Crystal; System; Functional; Work function [eV]
scandium monosulphide; thin film exposing the (110) face, about 11 Å thick; r2SCAN; 2.86